Simulation summary

We ran vdW-DF3-opt1 on a (1 0 1) slab of HfV₂Ga₄ [I4/mmm, #139] (12.0 Å thick film) (remark: doubtful: it includes the strain energy of another functional's geometry) and found that its specific surface energy is 1.7 J/m2.
When the (110) surface of TiVZn4 [P4/mmm] (5.8 Å film) is calculated with PET-OMat-S (machine-learned potential), the specific surface energy is 1.4 J/m2.
When the (10-11) surface of HgBi2 [P-3m1] (9.4 Å film) is calculated with PET-MAD-S 1.6 (machine-learned potential), the specific surface energy is 0.3 J/m2.
When the (010) surface of Sc2Te3 [Immm] (8.7 Å film) is calculated with r2SCAN+SOC (remark: doubtful: it includes the strain energy of another functional's geometry), the specific surface energy is 0.3 J/m2.